First-principles data

formula, symmetry, theory, result
CaAcAsTe, R3m, r2SCAN+rVV10, average Bader volume of Ca 15.0 Å^3; average Bader volume of Ac 26.9 Å^3; average Bader volume of As 41.1 Å^3; average Bader volume of Te 47.8 Å^3
MgGa2Se4, R-3m, r2SCAN+rVV10, average Bader volume of Mg 5.7 Å^3; average Bader volume of Ga 14.9 Å^3; average Bader volume of Se 33.2 Å^3